DFT results

Crystal & Symmetry & Case & Functional & Remark & Result \\
\hline
a-In–Ga–Zn–O with cation ratio In:Ga:Zn = 2:2:1 & - & O atom (bonded to 2 In and 1 Ga; 2.70 Å from the defect) at interstitial H (charge -1; as H on metal; nearest metals In at 1.9 Å, In at 2.0 Å, In at 2.2 Å, Zn at 2.9 Å and Ga at 3.2 Å) & HSE06 on r2SCAN geometries & such values missed their lab check; a learned potential made the glass; usually not the lowest form at this charge & ¹⁷O quadrupole coupling constant (C_Q) 5.00 MHz \\
silicon (100) surface in the 2×1 reconstruction with one hydrogen atom at each end of every dimer & - & etch step (*O)(*Si)(*SiH)SiH + HCl(g) → (*Si)(*SiH)SiHCl + *OH (HCl breaking the Si-O back bond; O inserted in one of its back bonds), 1.18 nm² cell & r2SCAN+rVV10 & - & Si-Cl distance at the transition state (a bond that the reaction forms) 2.25 Å; O-H distance at the transition state (a bond that the reaction forms) 0.98 Å; chlorine–hydrogen separation in the transition state for the bond that breaks 2.12 Å; silicon–oxygen separation in the transition state for the bond that breaks 1.93 Å \\
InGaZnO$_{4}$ with an amorphous structure & - & O atom (bonded to 1 In and 2 Ga; 3.89 Å from the defect) at interstitial H (charge +1; as a hydroxyl; nearest metals Ga at 2.5 Å, In at 2.6 Å, In at 2.8 Å, Zn at 2.8 Å and Ga at 2.8 Å) & LAK on r2SCAN geometries & such values missed their lab check; a learned potential made the glass & ¹⁷O quadrupole coupling constant (C_Q) 4.58 MHz \\
gas-phase reaction SeBr2 + H2O → SeBr(OH) + HBr & - & - & ωB97M-V//PBE0-D3(BJ) in PySCF & not checked against measurements; the barrier from the reactants' complex may be much higher & Δ‡H (one step, 298 K, from separated reactants) 96.2 kJ/mol \\
h-boron nitride & P6$_{3}$/mmc & substitutional Be on the B site (Be$_{\mathrm{B}}$) & HSE06 & not checked against measurements & zero-phonon line energy E$_{ZPL}$ for capture of an electron by the defect with charge 0 4.70 eV; relaxation energy for electron capture in charge state 0 0.31 eV; mean energy of the phonons coupled to electron capture by a center of charge 0 165 meV; Huang–Rhys factor S (lower bound, electron capture, q = 0) 1.9; classical barrier for nonradiative electron capture in the 0 charge state 15.53 eV; photoluminescence peak energy for radiative recombination of a conduction-band electron with the defect in charge state 0 4.39 eV \\
AlHMe2 adsorbed on amorphous SiO2 with 4.1 OH per nm² & - & coverage 0.69 per nm², reacted: split into AlC2H6 (on O) and H (on Si), 1 Al-H bond opened & r2SCAN+rVV10 & this method missed its lab check; one small patch, and a learned potential made the glass; counts from the monomer, though the vapour can be largely dimers; the surface is metastable, as it has a lower form; other products may be lower & reactive adsorption energy from the gas (negative if exothermic) -2.16 eV \\
phosphorus substituting for selenium in a free-standing 2H Janus WSSe single layer & - & - & rev-vdW-DF2 & a carrier spreads over the cell; not checked against measurements & formation energy when neutral (from black P and solid Se) 1.36 eV \\
pair of neutral Al and Ag atoms in vacuum & - & lowest electronic state found, spin-unrestricted & scalar-relativistic r2SCAN & - & difference between the numbers of majority- and minority-spin electrons at 1.1 Å 2; difference between the numbers of majority- and minority-spin electrons at 1.2 Å 2; difference between the numbers of majority- and minority-spin electrons at 1.3 Å 2; difference between the numbers of majority- and minority-spin electrons at 1.4 Å 2; difference between the numbers of majority- and minority-spin electrons at 1.5 Å 0.00; difference between the numbers of majority- and minority-spin electrons at 1.6 Å 0.00 \\
rock salt Al0.67Sc0.33N with P on 8.33% of the anion sites & - & stress-free, one quasi-random Al32Sc16P4N44 cell & PBEsol & not checked against measurements & a lattice parameter 4.311 Å \\
breaking of the Ge-O bond of Ge(OH)$_{3}$-OH with HF as the aqueous etchant & - & 3 further explicit waters, etchant at 1 mol/L, associative path & DLPNO-CCSD(T)/CBS//B3LYP-D4 plus ωB97M-V/SMD solvation & this method missed its lab check & G(product complex) − G(separated reactants) at 25 °C 11.7 kJ/mol \\
reaction MoCp(CO)2(NO)* → Mo(CO)2(NO)* + (Cp)* on Mo(111) & - & - & optB88-vdW//rev-vdW-DF2 & this method puts whole depositions too far uphill & reaction energy at infinite separation of the adsorbed species -0.19 eV \\
gas-phase reaction GaEt3(PMe3) → GaEt3 + PMe3 & - & - & a collision-limit estimate on CCSD(T)//PBE0-D3(BJ) & not checked against measurements & upper-limit estimate of log10(k$_{∞}$ / s⁻¹) at T = 200 °C 10.0; upper-limit estimate of log10(k$_{∞}$ / s⁻¹) at T = 300 °C 11.5; upper-limit estimate of log10(k$_{∞}$ / s⁻¹) at T = 400 °C 12.6 \\